Computed values

amorphous SiO2 with a methylated surface, used as a model of SiOCH, having 2.8 Si-CH3 and 1.4 OH per square nanometer, reaction O-H* + RuCp2 → O-Ru(C5H5)* + CpH (RuCp2 = bis(cyclopentadienyl)ruthenium), 1.45 nm² supercell, gas pressure 10 Pa by transition-state theory on ωB97M-V//r2SCAN+rVV10 (remark: r2SCAN+rVV10 missed its lab check on sticking probabilities; a lower path may exist; one patch of a glass that a learned potential made; the slab may have a lower form) => Arrhenius activation energy of the reaction from the adsorbed state at 250 °C 2.31 eV, lg(k/s⁻¹) for the reaction starting from the adsorbed state, 250 °C -10.1, log k_b (base 10, backward reaction, s⁻¹) at 250 °C 5.9, log10 of the reactive sticking probability at 250 °C -20.0